ordered H$_2$Mg$_{0.5}$Zn$_{0.5}$O$_2$ [C2/m, no. 12]
functional: PBE+D3(BJ)
shortest distance from Zn to its first shell of neighbours: 2.121 Å
longest distance from Zn to its first shell of neighbours: 2.154 Å

ordered In$_{0.25}$Ga$_{0.75}$P$_{0.5}$As$_{0.5}$ [Pmm2, no. 25], biaxial ε$_∥$ = +0.5%, (001) plane
functional: GLLB-SC
hole mass (harmonic mean over directions): 0.165 m_e

palladium diarsenide [C2/c, no. 15]
functional: PBEsol
remark: doubtful: it includes the strain energy of another functional's geometry
energy of formation: -0.27 eV per atom

ordered Sn$_{0.5}$Si$_{0.5}$C [P3m1, no. 156]
functional: PBE
volume: 13.4 Å³ per atom